At the rev-vdW-DF2 on r2SCAN+rVV10 geometries level, one Ag atom on free-standing monolayer 1H-MoS2 with a 21.8° tilt boundary of pentagons and heptagons, with S-S bonds (remark: the same calculation in r2SCAN+rVV10 missed its lab check; the path didn't fully converge) shows a transition-state energy for penetration relative to the free atom of -0.28 eV and an energy relative to an adatom on the pristine sheet at the transition state for passing through of 0.43 eV. At the HSE06+rVV10 on r2SCAN+rVV10 geometries level, one tantalum atom on an unsupported 1T-TiS2 monolayer with two sulfur vacancies, one on each side, at the closest possible distance (remark: the same calculation in r2SCAN+rVV10 missed its lab check; includes a lasting relaxation of the sheet; the empty opening is metastable) shows a transition-state energy for penetration relative to the free atom of -5.27 eV and an energy relative to an adatom on the pristine sheet at the transition state for passing through of 0.86 eV. At the HSE06+rVV10 on r2SCAN+rVV10 geometries level, Ir adatom on free-standing O-doped 1H-MoS2 monolayer (one upper-face S replaced by O) (remark: the same calculation in r2SCAN+rVV10 missed its lab check) shows a transition-state energy for penetration relative to the free atom of -0.41 eV and an energy relative to an adatom on the pristine sheet at the transition state for passing through of 2.61 eV. At the RPBE on r2SCAN+rVV10 geometries level, single Ti atom on freestanding InSe monolayer with one Se vacancy in the top Se layer (remark: the same calculation in r2SCAN+rVV10 missed its lab check) shows a transition-state energy for penetration relative to the free atom of -2.32 eV and an energy relative to an adatom on the pristine sheet at the transition state for passing through of -0.82 eV. According to HSE06+rVV10 on r2SCAN+rVV10 geometries, isolated Au atom on substrate-free 1H-WS2 single layer with two side-by-side through-thickness S divacancies (remark: the same calculation in r2SCAN+rVV10 missed its lab check) has a transition-state energy for penetration relative to the free atom of -0.39 eV and an energy relative to an adatom on the pristine sheet at the transition state for passing through of 0.34 eV. According to HSE06+rVV10 on r2SCAN+rVV10 geometries, Zn on free-standing graphene with a quadruple vacancy formed by removing one C and its three nearest neighbours (remark: the same calculation in r2SCAN+rVV10 missed its lab check; a lower path may be missing) has a transition-state energy for penetration relative to the free atom of 0.68 eV and an energy relative to an adatom on the pristine sheet at the transition state for passing through of 0.83 eV. According to rev-vdW-DF2 on r2SCAN+rVV10 geometries, single Ir atom on freestanding 1H-WS2 monolayer with two adjacent S vacancies in the top S layer (remark: the same calculation in r2SCAN+rVV10 missed its lab check; the highest hop lies on one face, not in the crossing) has a transition-state energy for penetration relative to the free atom of -2.08 eV and an energy relative to an adatom on the pristine sheet at the transition state for passing through of 1.00 eV. At the RPBE on r2SCAN+rVV10 geometries level, Re adatom on free-standing graphene with a H-passivated six-atom pore (one ring missing), one H on each of the 6 rim atoms (remark: the same calculation in r2SCAN+rVV10 missed its lab check; a second code binds it more weakly) shows a transition-state energy for penetration relative to the free atom of 0.57 eV. According to r2SCAN+rVV10, one Hf atom on free-standing pristine monolayer 1T-PtSe2 (remark: this method missed its lab check; may not be converged) has a transition-state energy for penetration relative to the free atom of -6.37 eV and an ETS for penetration vs. bulk Hf of 0.32 eV. According to HSE06+rVV10 on r2SCAN+rVV10 geometries, one Ca atom on free-standing pristine monolayer 1T-HfS2 (remark: the same calculation in r2SCAN+rVV10 missed its lab check; may not be converged) has a transition-state energy for penetration relative to the free atom of 2.10 eV. At the rev-vdW-DF2 on r2SCAN+rVV10 geometries level, one Mo atom on free-standing monolayer InSe with one Se vacancy in the upper face (remark: the same calculation in r2SCAN+rVV10 missed its lab check; the highest hop lies on one face, not in the crossing) shows a transition-state energy for penetration relative to the free atom of -1.63 eV and an energy relative to an adatom on the pristine sheet at the transition state for passing through of -0.36 eV. According to HSE06+rVV10 on r2SCAN+rVV10 geometries, one W atom on free-standing monolayer 1H-WSe2 with O in place of one Se of the upper face (remark: the same calculation in r2SCAN+rVV10 missed its lab check; the top is a crossing of two electronic states) has a transition-state energy for penetration relative to the free atom of -0.83 eV and an energy relative to an adatom on the pristine sheet at the transition state for passing through of 0.34 eV. At the HSE06-D3(BJ) on r2SCAN+rVV10 geometries level, N/1H-MoS2 (one N atom, pristine free-standing monolayer) (remark: r2SCAN+rVV10 missed the one such barrier measured; bonds of the sheet break open; partly strain, at r2SCAN+rVV10's lattice constant) shows a transition-state energy for permeation relative to the free atom of 0.18 eV and an energy relative to ½ N2 (at the transition state for passing through) of 5.05 eV. At the HSE06+rVV10 on r2SCAN+rVV10 geometries level, single Bi atom on suspended graphene with a one-ring pore (six C atoms removed) and O substituted at its 6 rim sites (remark: the same calculation in r2SCAN+rVV10 missed its lab check; the top is a crossing of two electronic states) shows a transition-state energy for penetration relative to the free atom of 1.18 eV and an energy relative to an adatom on the pristine sheet at the transition state for passing through of 1.38 eV. At the rev-vdW-DF2 on r2SCAN+rVV10 geometries level, one Ta atom on a substrate-free 1T-ZrS2 single layer with an isolated S vacancy in the upper atomic plane of S (remark: the same calculation in r2SCAN+rVV10 missed its lab check; may not be converged) shows a transition-state energy for penetration relative to the free atom of -4.37 eV and an energy relative to an adatom on the pristine sheet at the transition state for passing through of 1.72 eV. At the RPBE on r2SCAN+rVV10 geometries level, one In atom on a substrate-free 1T-ZrS2 single layer with an isolated S vacancy in the upper atomic plane of S (remark: the same calculation in r2SCAN+rVV10 missed its lab check; the saddle is unconfirmed) shows a transition-state energy for penetration relative to the free atom of 1.73 eV and an energy relative to an adatom on the pristine sheet at the transition state for passing through of 3.73 eV.